Simulation summary

Q: What does r2SCAN+rVV10 give for a surface O atom (bonded to 2 Al, and to Si of the adsorbate; accepting an H bond from O; 0.2 Å above the adsorbate-free surface's top heavy atom) beside the adsorbed product of the step O-H* + SiMe3Cl → O-SiMe3* + HCl on hydroxyl-covered (0001) face of alpha-Al₂O₃ bearing 15.3 bridged OH groups per square nanometre (coverage 0.73 per nm²) (remark: the product may have lower forms)?
A: The smallest bonded O–Al distance is 1.85 angstrom, the longest O-Al bond distance is 2.05 angstrom, the bond length between surface O and adsorbate Si is 1.66 angstrom and the H-bond distance as acceptor, measured to the H on the donor O is 2.27 angstrom.